* isolated (10-11)-oriented La2O3 film with 6 cation layers, taken from the hexagonal P-3m1 structure, hkl for a 3.9 × 3.9 × 6.1 Å cell, 2×1 in-plane cell, +3 H2O per face per 55 Å²: r2SCAN+rVV10 (remark: not checked against measurements) energy referenced to the hexagonal bulk (P-3m1) and free H2O at 0 K -87.4 meV per cation